At the r²SCAN+rVV10 level, a Hf atom (in C9H17HfN2; bonded to 2 N and 5 C, and to F of the surface) of reacted HfCp(NMe2)3 (split into C9H17FHfN2 (with F from the slab, with no bond to the surface) and C2H6N (on Si)) on Si(100)-(2×1) with two F atoms per dimer, one at each end (coverage 0.85 per nm²) (remark: other products may be lower) shows a smallest bonded Hf–N distance of 2.01 Å, a longest Hf–N bond of 2.04 Å, a smallest bonded Hf–C distance of 2.48 Å, a longest Hf–C bond of 2.55 Å, a Hf–F bond length to the surface of 1.99 Å and a vertical offset Δz from the highest non-H atom of the pre-adsorption surface of 2.5 Å.